Task: estimate the GGA-PBEsol result for Bi₂In₂Au₃AgSn₂ (P3m1) (remark: doubtful: the cell and its end members may not have kept one structure).
Answer: SnAu₂InBi–SnAg₂InBi mixing energy (P3m1 endmembers as reference) 12.93 meV per atom